Computed values

Y₄Ir₂Pd (R3̄m), (101̄1) face, 12.3 Å film by HSE06 -> computed band gap 0.00 eV
NiRh2O4 (I41/amd) by r2SCAN (remark: doubtful: the run may have ended in a false, metastable or unconverged electronic or spin state) -> density of states within about 0.4 eV of the Fermi level 0.368 states/eV per atom, spin polarisation near the Fermi level -93.39 %, largest spin moment on one atom 1.492 μB
Pb₃SSe₂ (P1̄), neutral vacant Pb site (VPb) (site 3 of 4), 24-atom cell, from the pure elements by r2SCAN+SOC (remark: doubtful: it includes the strain energy of another functional's geometry) -> formation energy 2.12 eV
Cu2SnTe3 (Cm), Au substituting for Cu, 1 in 10 by MS1 (remark: doubtful: it includes the strain energy of another functional's geometry) -> substitution energy 0.04 eV
BaRh₂Ge₂ (I4/mmm), (101) face, 3.9 Å film by LDA (remark: doubtful) -> density of states within about 0.2 eV of the Fermi level 0.624 states/eV per atom
Ta₃Al₂C (P4₁32), substitutional Na impurity at the Al site (NaAl), 1 in 8 by PBEsol -> substitution energy 3.20 eV
AgRu (R3̄m), (112̄0) face, 9.5 Å film by LDA (remark: doubtful: it includes the strain energy of another functional's geometry) -> surface energy 2.17 J/m2
Mg₄PtCu (I422) by HSE12s -> computed band gap 0.00 eV
Pt₅S₂Se₃Te₅ (P3m1), neutral vacant Se site (VSe) (site 2 of 3), 60-atom cell by MS-PBEl -> density of states within about 0.4 eV of the Fermi level 0.317 states/eV per atom
V7Sn (I4/mmm) by HSE06 -> computed band gap 0.00 eV
LaVO₃ (R3̄c) by PBEsol (remark: not the ground state) -> lattice constant a 5.530 Å, lattice constant c 13.22 Å
Ta₄Ru (I4/m) by HSE12s -> density of states within about 0.2 eV of the Fermi level 0.523 states/eV per atom